In experiments on CdTe (F-43m), the formation enthalpy is -102.6 kJ/mol (298 K). At the MS2 level, cubic cadmium(II) telluride (remark: doubtful: it includes the strain energy of another functional's geometry) shows a formation energy of -0.4 eV/atom.
According to DFT-r2SCAN, FeSbV in F-43m, no. 216 (remark: without LO-TO splitting) has a highest zone-center phonon of 280 cm-1.
At the GFN1-xTB (tight binding) level, As<sub>3</sub>Ga<sub>8</sub>P<sub>3</sub>Sb<sub>2</sub> in Pm, no. 6 (remark: without LO-TO splitting) shows a highest zone-center phonon of 323 cm-1.
According to DFT-PBEsol, CdHgSSe in P3m1, no. 156 (-3% (0001) biaxial strain, out-of-plane dimension fixed) has a calculated band gap of 0.0 eV.
At the DFT-PBE level, Ba<sub>2</sub>O<sub>6</sub>RuTi in Fm-3m, no. 225 shows a formation energy of -2.5 eV/atom.
According to DFT-PBE, Al<sub>2</sub>BN<sub>4</sub>Sc in Pm, no. 6 has a mean distance from the B site to its 4 nearest neighbours of 1.719 Å.
According to PET-OMAD-S (machine-learned potential), In4Al2P5Sb in Pm (-4.5% uniaxial strain along [001]) has a volume of 24 Å³/atom.
At the PBEsol+D3 level, a sheet of In<sub>2</sub>SSe (in-plane uniaxial ε = +2%, ⊥ shortest lattice translation) shows an ionization potential of 6.1 eV.